Simulation summary

According to r2SCAN, wurtzite AlN with B on 8.33% of the cation sites and Y on 8.33% of the cation sites (stress-free, one quasi-random Al40B4Y4N48 cell) has a static dielectric constant in the c-plane, strain-clamped of 9.36 and a static dielectric constant along c at fixed strain of 10.71.
At the LDA level, Gd-substituted wurtzite Al₀.₆₇Sc₀.₃₃N (12.5% cation-site substitution) (unstressed, disorder represented by a single Al₂₆Sc₁₆Gd₆N₄₈ quasirandom cell) shows a static dielectric constant in the c-plane, strain-clamped of 10.98 and a static dielectric constant along c at fixed strain of 15.82.
According to PBEsol, wurtzite AlN co-doped with Zn (8.33% of cation sites) and Hf (8.33% of cation sites) ((0001) layer biaxially strained by -2%, one Al₄₀Zn₄Hf₄N₄₈ quasirandom cell, no configurational averaging) (remark: not checked against measurements) has a static dielectric constant in the c-plane, strain-clamped of 8.86 and a static dielectric constant along c at fixed strain of 11.52.
At the r2SCAN level, wurtzite GaN with Zn on 2.08% of the cation sites and O on 2.08% of the anion sites (stress-free, one quasi-random Ga47ZnN47O cell) (remark: not checked against measurements) shows a static dielectric constant in the c-plane, strain-clamped of 9.65 and a static dielectric constant along c at fixed strain of 10.67.
According to r2SCAN+rVV10, B-substituted wurtzite AlN (16.7% cation-site substitution) ((0001) layer biaxially strained by +3%, one Al₄₀B₈N₄₈ quasirandom cell, no configurational averaging) (remark: not checked against measurements) has a static dielectric constant in the c-plane, strain-clamped of 9.56 and a static dielectric constant along c at fixed strain of 10.42.
At the HSE06 level, wurtzite GaN co-doped with Zn (4.17% of cation sites) and Hf (4.17% of cation sites) (unstressed, disorder represented by a single Ga₄₄Zn₂Hf₂N₄₈ quasirandom cell) (remark: not checked against measurements) shows a static dielectric constant in the c-plane, strain-clamped of 9.51 and a static dielectric constant along c at fixed strain of 10.77.
At the r2SCAN+rVV10 level, Si-substituted wurtzite Al₀.₆₇Sc₀.₃₃N (cation-site fraction 12.5%) with compensating cation vacancies (cation-site fraction 4.17%) (unstressed, disorder represented by a single Al₂₄Sc₁₆Si₆N₄₈ quasirandom cell) shows a static dielectric constant in the c-plane, strain-clamped of 9.85 and a static dielectric constant along c at fixed strain of 12.79.
At the PBEsol level, wurtzite AlN with Zn on 4.17% of the cation sites and Sn on 4.17% of the cation sites (stress-free, one quasi-random Al44Zn2Sn2N48 cell) shows a static dielectric constant in the c-plane, strain-clamped of 8.59 and a static dielectric constant along c at fixed strain of 10.18.
At the r2SCAN+rVV10 level, Mg-substituted wurtzite ZnO (50% cation-site substitution) (unstressed, disorder represented by a single Zn₂₄Mg₂₄O₄₈ quasirandom cell) (remark: not checked against measurements) shows a static dielectric constant in the c-plane, strain-clamped of 6.69 and a static dielectric constant along c at fixed strain of 7.76.
At the PBEsol level, In-substituted wurtzite Al₀.₇₅Sc₀.₂₅N (12.5% cation-site substitution) (unstressed, disorder represented by a single Al₃₀Sc₁₂In₆N₄₈ quasirandom cell) shows a static dielectric constant in the c-plane, strain-clamped of 10.04 and a static dielectric constant along c at fixed strain of 12.94.
At the HSE06 level, wurtzite Al0.67Sc0.33N with Lu on 12.5% of the cation sites (stress-free, one quasi-random Al26Sc16Lu6N48 cell) shows a static dielectric constant in the c-plane, strain-clamped of 9.77 and a static dielectric constant along c at fixed strain of 14.64.
At the r2SCAN+rVV10 level, wurtzite AlN with La on 8.33% of the cation sites, with the dopants filling whole columns along c (stress-free, Al44La4N48 cell) shows a static dielectric constant in the c-plane, strain-clamped of 9.58 and a static dielectric constant along c at fixed strain of 10.28.
According to r2SCAN, wurtzite AlN with B on 20.8% of the cation sites (stress-free, one quasi-random Al38B10N48 cell) has a static dielectric constant in the c-plane, strain-clamped of 8.89 and a static dielectric constant along c at fixed strain of 10.72.
According to HSE06, wurtzite Zn0.67Mg0.33O with Se on 2.08% of the anion sites (stress-free, one quasi-random Zn32Mg16O47Se cell) (remark: not checked against measurements) has a static dielectric constant in the c-plane, strain-clamped of 7.21 and a static dielectric constant along c at fixed strain of 8.30.
At the PBEsol level, wurtzite AlN co-doped with Ca (8.33% of cation sites) and Ti (8.33% of cation sites) ((0001) layer biaxially strained by -2%, one Al₄₀Ca₄Ti₄N₄₈ quasirandom cell, no configurational averaging) (remark: not checked against measurements) shows a static dielectric constant in the c-plane, strain-clamped of 9.34 and a static dielectric constant along c at fixed strain of 11.72.
At the r2SCAN level, B-substituted wurtzite GaN (8.33% cation-site substitution) ((0001) layer biaxially strained by 0%, one Ga₄₄B₄N₄₈ quasirandom cell, no configurational averaging) (remark: not checked against measurements) shows a static dielectric constant in the c-plane, strain-clamped of 9.81 and a static dielectric constant along c at fixed strain of 11.04.
According to HSE06, Gd-substituted wurtzite GaN (41.7% cation-site substitution) (unstressed, disorder represented by a single Ga₂₈Gd₂₀N₄₈ quasirandom cell) (remark: not checked against measurements) has a static dielectric constant in the c-plane, strain-clamped of 12.29 and a static dielectric constant along c at fixed strain of 14.69.
According to LDA, wurtzite ZnO with La on 8.33% of the cation sites and compensating vacancies on 4.17% of the cation sites (stress-free, one quasi-random Zn42La4O48 cell) (remark: not checked against measurements) has a static dielectric constant in the c-plane, strain-clamped of 12.34 and a static dielectric constant along c at fixed strain of 11.31.
At the r2SCAN level, Al-substituted wurtzite Ga₀.₇₅Sc₀.₂₅N (8.33% cation-site substitution) (unstressed, disorder represented by a single Ga₃₂Sc₁₂Al₄N₄₈ quasirandom cell) (remark: not checked against measurements) shows a static dielectric constant in the c-plane, strain-clamped of 10.30 and a static dielectric constant along c at fixed strain of 12.50.
At the r2SCAN level, wurtzite GaN co-doped with Zn (4.17% of cation sites) and Ti (4.17% of cation sites) (unstressed, disorder represented by a single Ga₄₄Zn₂Ti₂N₄₈ quasirandom cell) (remark: not checked against measurements) shows a static dielectric constant in the c-plane, strain-clamped of 10.02 and a static dielectric constant along c at fixed strain of 11.26.
At the r2SCAN+rVV10 level, Sc-substituted wurtzite GaN (50% cation-site substitution) ((0001) layer biaxially strained by +1%, one Ga₂₄Sc₂₄N₄₈ quasirandom cell, no configurational averaging) (remark: not checked against measurements) shows a static dielectric constant in the c-plane, strain-clamped of 11.31 and a static dielectric constant along c at fixed strain of 17.17.
According to r2SCAN, wurtzite GaN with Yb on 8.33% of the cation sites (stress-free, one quasi-random Ga44Yb4N48 cell) (remark: not checked against measurements) has a static dielectric constant in the c-plane, strain-clamped of 9.94 and a static dielectric constant along c at fixed strain of 11.31.
At the LDA level, wz-AlN containing Mg and Zr at overall cation-site fractions of 12.5% and 12.5%, with the dopants arranged in unbroken columns along [0001] (fully relaxed Al₃₆Mg₆Zr₆N₄₈ supercell) shows a static dielectric constant in the c-plane, strain-clamped of 9.20 and a static dielectric constant along c at fixed strain of 12.74.
At the HSE06 level, wurtzite GaN co-doped with Sr (25% of cation sites) and Ge (25% of cation sites) (unstressed, disorder represented by a single Ga₂₄Sr₁₂Ge₁₂N₄₈ quasirandom cell) (remark: not checked against measurements) shows a static dielectric constant in the c-plane, strain-clamped of 12.30 and a static dielectric constant along c at fixed strain of 13.40.
At the HSE06 level, wurtzite GaN co-doped with Ca (16.7% of cation sites) and Nb (8.33% of cation sites) (unstressed, disorder represented by a single Ga₃₆Ca₈Nb₄N₄₈ quasirandom cell) (remark: not checked against measurements) shows a static dielectric constant in the c-plane, strain-clamped of 11.00 and a static dielectric constant along c at fixed strain of 12.70.
According to LDA, Y-substituted wurtzite AlN (8.33% cation-site substitution) ((0001) layer biaxially strained by -3%, one Al₄₄Y₄N₄₈ quasirandom cell, no configurational averaging) (remark: not checked against measurements) has a static dielectric constant in the c-plane, strain-clamped of 8.50 and a static dielectric constant along c at fixed strain of 9.97.
At the r2SCAN+rVV10 level, Y-substituted wurtzite ZnO (cation-site fraction 8.33%) with compensating cation vacancies (cation-site fraction 4.17%) (unstressed, disorder represented by a single Zn₄₂Y₄O₄₈ quasirandom cell) (remark: not checked against measurements; the cell is held, and may deform if free) shows a static dielectric constant in the c-plane, strain-clamped of 13.00 and a static dielectric constant along c at fixed strain of 12.28.
At the LDA level, wurtzite AlN with Zn on 8.33% of the cation sites and Ti on 8.33% of the cation sites ((0001) film at +1% biaxial strain, one quasi-random Al40Zn4Ti4N48 cell) (remark: not checked against measurements) shows a static dielectric constant in the c-plane, strain-clamped of 9.30 and a static dielectric constant along c at fixed strain of 12.51.
According to r2SCAN, wurtzite ZnO with Cd on 4.17% of the cation sites (stress-free, one quasi-random Zn46Cd2O48 cell) (remark: not checked against measurements) has a static dielectric constant in the c-plane, strain-clamped of 8.96 and a static dielectric constant along c at fixed strain of 9.81.
At the PBEsol level, wurtzite GaN co-doped with Mg (8.33% of cation sites) and Ti (8.33% of cation sites) ((0001) layer biaxially strained by 0%, one Ga₄₀Mg₄Ti₄N₄₈ quasirandom cell, no configurational averaging) (remark: not checked against measurements) shows a static dielectric constant in the c-plane, strain-clamped of 10.86 and a static dielectric constant along c at fixed strain of 12.70.
At the r2SCAN+rVV10 level, wurtzite Al0.75Sc0.25N with Ti on 8.33% of the cation sites and C on 8.33% of the anion sites (stress-free, one quasi-random Al32Sc12Ti4C4N44 cell) shows a static dielectric constant in the c-plane, strain-clamped of 10.10 and a static dielectric constant along c at fixed strain of 14.60.
At the r2SCAN level, Y-substituted wurtzite Al₀.₆₇Sc₀.₃₃N (4.17% cation-site substitution) (unstressed, disorder represented by a single Al₃₀Sc₁₆Y₂N₄₈ quasirandom cell) shows a static dielectric constant in the c-plane, strain-clamped of 9.79 and a static dielectric constant along c at fixed strain of 13.54.